Simulation summary

| Crystal | Case | Theory | Remark | ΔE_ads for the molecularly adsorbed state (negative = stable) [eV] |
|---|---|---|---|---|
| OH-terminated amorphous SiO₂ (4.1 OH nm⁻²) | Si2Cl6 adsorbed, 1.45 nm² supercell | HSE06-D3(BJ)//r²SCAN+rVV10 | not checked against measurements; one patch of a glass that a learned potential made; the slab has a lower form | -0.97 |